Calculated properties

According to DFT (PBEsol), the (010) face of LaZnAl intermetallic (space group Pnma) (9.3 Å film) has a density of states within about 0.2 eV of the Fermi level of 0.630 states/eV per atom.
According to rev-vdW-DF2, a film, in (001) orientation, of BaSnBi2 intermetallic (about 9 Å thick (on the ordered crystal's own axes), with Sb for the outermost Bi) has a density of states within about 0.2 eV of the Fermi level of 0.630 states/eV per atom.
At the HSE06 hybrid DFT level, the (10-10) surface of Y6RuSb2 (space group P-62m) (14.1 Å film) shows a density of states within about 0.2 eV of the Fermi level of 0.626 states/eV per atom.
According to r2SCAN meta-GGA, the (100) surface of RbK2PtO4 (space group I-4m2) (15.8 Å film) has a density of states within about 0.2 eV of the Fermi level of 1.448 states/eV per atom.
According to r2SCAN+SOC, the (101) face of Ta4Pt5Zn intermetallic (space group P4/mmm) (8.3 Å film) has a density of states within about 0.2 eV of the Fermi level of 0.627 states/eV per atom.
According to HSE06 hybrid DFT, the (0001) face of Ca4Zn2Al intermetallic (space group R-3m) (8.4 Å film) has a density of states within about 0.2 eV of the Fermi level of 0.453 states/eV per atom.
At the TM level, the (100) surface of AuSn (space group Pnma) (13.0 Å film) (remark: doubtful) shows a density of states within about 0.2 eV of the Fermi level of 0.383 states/eV per atom.
At the r2SCAN+SOC level, the (001) face of YAu2 intermetallic (space group I4/mmm) (8.9 Å film) shows a density of states within about 0.2 eV of the Fermi level of 0.719 states/eV per atom.
At the TM level, the (100) surface of V2MnPd6 (space group C2/m) (8.1 Å film) shows a density of states within about 0.2 eV of the Fermi level of 0.874 states/eV per atom, a spin polarisation near the Fermi level of 22.55 % and a largest spin moment on one atom of 3.817 μB.
At the TM level, the (110) face of RuNiCuAl2 intermetallic (space group I4mm) (8.4 Å film) shows a density of states within about 0.2 eV of the Fermi level of 0.548 states/eV per atom.
According to r2SCAN meta-GGA, the (110) face of Sc4NiCu3 intermetallic (space group P4/mmm) (11.2 Å film) has a density of states within about 0.2 eV of the Fermi level of 0.779 states/eV per atom.
At the HSE06 hybrid DFT level, the (101) face of ordered Mg1.5Zn0.5Au (space group P4/mmm) (9.4 Å film) shows a density of states within about 0.2 eV of the Fermi level of 0.333 states/eV per atom.
According to r2SCAN meta-GGA, the (100) face of Ta3Al2 intermetallic (space group P4/mbm) (6.9 Å film) has a density of states within about 0.2 eV of the Fermi level of 0.735 states/eV per atom.
At the LDA (VWN) level, MgAgAs-type TmAuSn shows a density of states within about 0.2 eV of the Fermi level of 4.986 states/eV per atom, a mean Fermi velocity of 0.528 10⁵ m/s, a spin polarisation near the Fermi level of -90.37 % and a largest spin moment on one atom of 1.402 μB.
At the r2SCAN meta-GGA level, the (11-20) surface of RuCo3 (space group P-6m2) (7.7 Å film) shows a density of states within about 0.2 eV of the Fermi level of 0.927 states/eV per atom, a spin polarisation near the Fermi level of -27.94 % and a largest spin moment on one atom of 2.025 μB.
According to WC, LuPb2 intermetallic (space group I4/mmm) has a density of states within about 0.2 eV of the Fermi level of 0.906 states/eV per atom and a mean Fermi velocity of 6.162 10⁵ m/s.
At the WC level, the (101) surface of Ca2MgCu4 (space group I4/mcm) (15.0 Å film) shows a density of states within about 0.2 eV of the Fermi level of 0.456 states/eV per atom.
According to r2SCAN meta-GGA, the (100) face of ordered W0.75Mo0.25 (space group I4/mmm) (4.5 Å film) (remark: doubtful) has a density of states within about 0.2 eV of the Fermi level of 0.830 states/eV per atom.
At the HSE12s level, the (010) face of Pd3CuGa2 intermetallic (space group Ibam) (13.1 Å film) shows a density of states within about 0.2 eV of the Fermi level of 0.237 states/eV per atom.
At the HSE06 hybrid DFT level, the (0001) face of Zn2Al3 intermetallic (space group P-3m1) (11.5 Å film) shows a density of states within about 0.2 eV of the Fermi level of 0.369 states/eV per atom.
According to r2SCAN meta-GGA, SmAu2Si2 (samarium gold silicide) (space group I4/mmm) has a density of states within about 0.2 eV of the Fermi level of 1.038 states/eV per atom, a spin polarisation near the Fermi level of 73.53 % and a largest spin moment on one atom of 5.313 μB.
According to r2SCAN meta-GGA, the (10-11) face of Au2Sn3 intermetallic (space group R-3c) (11.7 Å film) has a density of states within about 0.2 eV of the Fermi level of 0.442 states/eV per atom.
According to DFT-LDA, the (100) face of In2AlSb3 (indium aluminum antimonide) (space group Pmmn) (5.0 Å film) (remark: doubtful) has a density of states within about 0.2 eV of the Fermi level of 0.305 states/eV per atom.
According to DFT (PBEsol), the (010) face of NbRuP (niobium ruthenium phosphide) (space group Pnma) (7.4 Å film) has a density of states within about 0.2 eV of the Fermi level of 0.737 states/eV per atom.
At the HISS level, Sc2ZrGa2 intermetallic (space group P4/mbm) shows a density of states within about 0.2 eV of the Fermi level of 0.897 states/eV per atom.
At the r2SCAN+SOC level, the (010) face of Sr2PtZn intermetallic (space group P2_1/m) (4.4 Å film) shows a density of states within about 0.2 eV of the Fermi level of 0.222 states/eV per atom.
At the BLYP level, MgPd2Ag6 intermetallic (space group C2/m) shows a density of states within about 0.2 eV of the Fermi level of 0.273 states/eV per atom.
At the HSE03 level, an atomically thin sheet of Hf3PtS4Te4 (space group P2/m) (2 layers) shows a density of states within about 0.2 eV of the Fermi level of 0.236 states/eV per atom.
According to HISS, the (101) face of HfTa4Si3 (hafnium tantalum silicide) (space group I4/mcm) (11.3 Å film) has a density of states within about 0.2 eV of the Fermi level of 0.394 states/eV per atom.
According to PBEsol+SOC, TmFe2Si2 (thulium iron silicide) (space group I4/mmm) has a density of states within about 0.2 eV of the Fermi level of 2.446 states/eV per atom, a largest spin moment on one atom of 1.258 μB and a largest orbital moment on one atom, in size of 2.222 μB.
At the r2SCAN meta-GGA level, a film, in (10-10) orientation, of Pd2Ga2Al intermetallic (about 11 Å thick (on the ordered crystal's own axes), with Tl for the outermost Ga) shows a density of states within about 0.2 eV of the Fermi level of 0.383 states/eV per atom.
According to DFT (PBEsol), the (100) face of WRhNi6 intermetallic (space group I4/mmm) (3.6 Å film) has a density of states within about 0.2 eV of the Fermi level of 1.382 states/eV per atom, a spin polarisation near the Fermi level of -40.45 % and a largest spin moment on one atom of 0.404 μB.